Computed values

- GaIn$_{5}$N$_{6}$ (Amm2, #38): DFT-r2SCAN volume 14.3 Å3/atom
- Ta$_{3}$Nb$_{3}$V$_{2}$N$_{8}$ (P3m1, #156), -0.8% biaxial strain in the (0001) plane: DFT-PBEsol volume 10.0 Å3/atom
- Li$_{2}$ScBiS$_{4}$ (C2/m, #12): DFT-PBE volume 20.1 Å3/atom
- Ba$_{2}$BiNbO$_{6}$ (P4/mmm, #123), at 7.5 GPa: DFT-r2SCAN volume 15.0 Å3/atom